Computed values

InGaP2 (Cmmm)
functional: N12
cell volume per atom: 23 Å^3/atom

Fe6GeLa3Si2 (C2/m)
functional: optB88-vdW
N(E) within ~0.4 eV of EF: 0.844 states/eV per atom
spin polarization near the Fermi level: -11.03 %
largest local magnetic moment (spin contribution): 1.490 Bohr magnetons